DFT results

Task: estimate the LDA result for Na2LiPb [F-43m, cubic].
Answer: incompressibility 23 GPa

Task: estimate the PBEsol result for ScAgS2 [P-421m].
Answer: incompressibility 80 GPa